1. ordered Sc0.6Al0.4N [C2/m], (100) surface, d_slab = 8.8 Å: r2SCAN γ_surf 3.09 J/m2
2. Hf2Si [I4/mcm], (101) surface, 8.0 Å film: LDA γ_surf 2.49 J/m2
3. Br1 Cl1 Cu1 Li1 [P3m1], (11-20) surface, d_slab = 15.5 Å: PBEsol γ_surf 0.05 J/m2
4. Eu1 Mn1 O2 [R-3m], (11-20) surface, d_slab = 3.4 Å: PBE (remark: not the ground state) γ_surf 0.56 J/m2